Computed values

## β-Ga2O3 (space group C2/m), Pt on Ga's site, on the Ga site with 6 O neighbours at a mean 2.00 Å, net spin 0 μB at charge +1 and 1 μB at charge 0
DD-r2SCAN + one-dimensional multiphonon theory with HSE06 coupling results
remark: other routes probably dominate; such values missed their lab check badly, and real capture can be far faster
direct multiphonon capture cross-section at 300 K (electron capture at charge +1): 3.4e-16 cm²

## 4H-silicon carbide (space group P6_3mc, no. 186), Pt_Si, at the h site of Si, total magnetic moment 0 μ_B for q = +2 and 1 μ_B for q = +1
DD-r2SCAN + one-dimensional multiphonon theory with HSE06 coupling results
remark: such values missed their lab check badly, and real capture can be far faster
direct multiphonon capture cross-section at 300 K (hole capture at charge +1): 6e-20 cm²

## β-silicon nitride, (Si_N + V_N) complex, on N bonded to 3 Si at 1.73 Å on average and N bonded to 3 Si at 1.74 Å on average, magnetization 1 μB per cell at charge +1 and 0 μB per cell at charge 0, not the lowest-energy form at charge 0
DD-r2SCAN + one-dimensional multiphonon theory with HSE06 coupling results
remark: from an extrapolated curve; such values missed their lab check badly, and real capture can be far faster
direct multiphonon capture cross-section at 300 K (hole capture at charge 0): 2.7e-20 cm²

## silicon, Se_Si, net spin moment: 1 μB for charge +1, 0 μB for charge 0
DD-r2SCAN + one-dimensional multiphonon theory with HSE06 coupling results
remark: from an extrapolated curve; other routes probably dominate; such values missed their lab check badly, and real capture can be far faster
direct multiphonon capture cross-section at 300 K (electron capture at charge +1): 3.7e-18 cm²